Calculated properties

* SiO$_2$(101) (α-cristobalite, 4.9 single silanols/nm²), reaction O-GaMe2* + glycol → O-GaMe(OCH2CH2OH)* + CH4 (co-reactant's ligand exchange; following O-H* + GaMe3 → O-GaMe2* + CH4; the grafted Ga is bonded to one O and one OH of the surface), lateral cell size 1.63 nm²: r2SCAN+rVV10 final-state Ga–O bond length (new bond) 1.83 angstrom, final-state H–O bond length (new bond) 0.97 angstrom